Simulation summary

NaCa₃Bi₂H [Immm, No. 71], (010)-oriented surface, d_slab = 9.4 Å
functional: PBEsol
ionisation energy: 2.75 eV

Na₂SrThTe₄ [P2/m, No. 10], Sb atom occupying a Te lattice site (next to 3 Na, 1 Sr and 2 Th), site fraction 1/16
functional: HLE16
M_tot per cell: 1 Bohr magnetons
maximum local spin moment: 0.375 Bohr magnetons